Simulation summary

- Mg3Cu8Sn (R3m): r²SCAN unscreened Drude plasma frequency ħω_p 5.21 eV, minimum principal-axis bare plasma energy ħω_p,min 5.06 eV, energy of the lowest-lying plasmon 12.70 eV, localised surface plasmon Q factor (−ε1/ε2) for 633 nm light 0.57, solar absorptance of an opaque sample 28 %, daylight transmittance of a 10 nm film 23 %
- Li4Ge5O12 (P-1): HSE calculated band-gap energy 5.1 eV
- Sr3Zn2Si3 (Cmcm): r²SCAN mean imaginary part of the interband dielectric function from 800 to 2500 nm 15
- Cs3YU2Te6 (C2/m): r2SCAN+rVV10 a-axis hole effective mass 5.1 mₑ, hole effective mass along the b axis 5.2 mₑ
- ordered Rb0.5K0.5Hg0.5Zn0.5As (P3m1): HSE calculated band-gap energy 0.0 eV
- YRuZn (Imma): r²SCAN average partial charge on yttrium by Bader partitioning 1.53 e, average partial charge on ruthenium by Bader partitioning -1.16 e, average partial charge on zinc by Bader partitioning -0.37 e
- Mg2ZnRuO6 (R3): r²SCAN mean Bader atomic volume of magnesium 4.6 Å^3, mean Bader atomic volume of zinc 9.0 Å^3, mean Bader atomic volume of ruthenium 9.4 Å^3, mean Bader atomic volume of oxygen 12.7 Å^3
- Na2MgZrSe4 (P2/m): r²SCAN a-axis hole effective mass 0.52 mₑ, hole effective mass along the b axis 0.71 mₑ, hole effective mass mh* normal to the (001) plane 5.0 mₑ
- Ba4ZnTiTa2O12 (P4/mmm): r²SCAN number of electrons in occupied 5p states per Ba atom 5.9, DOS-weighted average of E − E_VBM over occupied Ba 5p states -10.70 eV, number of electrons in occupied 3d states per Zn atom 9.9, DOS-weighted average of E − E_VBM over occupied Zn 3d states -4.25 eV, number of electrons in occupied 3d states per Ti atom 2.0, DOS-weighted average of E − E_VBM over occupied Ti 3d states -3.65 eV
- CmWN3 (Ama2): r²SCAN effective mass of holes in the c direction 3.0 mₑ, a-axis hole effective mass 4.8 mₑ, hole effective mass along the b axis 36 mₑ
- Hf4Ru7Si6 (Im-3m): r²SCAN mean atomic volume 15 Å3/atom
- Ba2P2Se6 (P21/c): r2SCAN+rVV10 shifted to the HSE06 gap direct absorption onset at α = 1 μm⁻¹ 3.31 eV, calculated E_onset − Eg 0.18 eV, direct absorption onset at α = 10 μm⁻¹ 3.44 eV, coefficient of direct absorption for 589 nm light 0.00 per μm, ideal solar conversion efficiency of a 0.5 micron thick PV cell without phonon-assisted absorption 2.2 %
- LiUN2 (I41/amd): HSE calculated minimum direct energy gap 2.57 eV
- CuAgZn4 (P4/mmm): r²SCAN shortest Cu–Zn distance 2.53 Å, NN Zn–Zn separation 2.62 Å, shortest Ag–Zn distance 2.74 Å
- Th3As2N2 (C2/m): HSE calculated band-gap energy 0.9 eV
- NaAsF4 (P21/c): r2SCAN+SOC VB spin splitting 0.00 meV, α (VB spin splitting) 0.00 eV Å, spin splitting of the conduction band 0.00 meV, conduction-band spin-splitting coefficient α 0.00 eV Å